Task: estimate the rev-vdW-DF2 result for Ru(PF3)4(a) → Ru(PF3)3(a) + PF3(a), RuAl(110), Al/Ru termination.
Answer: Ru-P distance in the transition state (breaking bond) 2.91 Å, magnitude of the transition state's imaginary frequency (rigid slab) 59 cm-1, net Bader charge on the adsorbate in the transition state -0.71 e and zero-point correction to the forward barrier 0.01 eV